Simulation summary

ZrPdAs [P63/mmc], Hf substituting for Zr (site 1 of 2), 1 in 16 by r2SCAN+D3(BJ)-ATM -> calculated energy gap between occupied and unoccupied states 0.000 eV